Crystal  System  Theory  Remark  Result
amorphous Al2O3 with 7.2 OH per nm²  Mo(CO)6 adsorbed on a full inhibitor layer of 2,2,6,6-tetramethyl-3,5-heptanedione (enol) (bound by Hthd + OH* → C11H19O2* + H2O; 1.8 per nm²), 1.11 nm² cell  transition-state theory on ωB97M-V//r2SCAN+rVV10  not checked against measurements; one patch of a glass that a learned potential made; the slab has a lower form; with estimated vibrations  base-10 logarithm of the rate constant for desorption of the intact molecule in s⁻¹ at 150 °C 12.2; base-10 logarithm of the rate constant for desorption of the intact molecule in s⁻¹ at 250 °C 13.0
α-cristobalite SiO2(101) terminated by 4.9 non-geminal single silanol groups per nm²  reaction Ga-O-H* + Hf(NMe2)4 → Ga-O-Hf(NMe2)3* + HNMe2 (next cycle's ligand exchange; following O-H* + GaMe3 → O-GaMe2* + CH4 and then O-GaMe2* + H2O → O-GaMe(OH)* + CH4 and then O-GaMe(OH)* + H2O → O-Ga(OH)2* + CH4; the grafted Ga is bonded to one O and one OH of the surface), surface cell area 1.63 nm²  r2SCAN+rVV10  not checked against measurements; other bonds change too  net reaction energy including product desorption, from separated reactants to separated products -1.32 eV; E(adsorbed products) − E(separated reactants), before desorption -3.03 eV; energy required to desorb the gaseous product 1.70 eV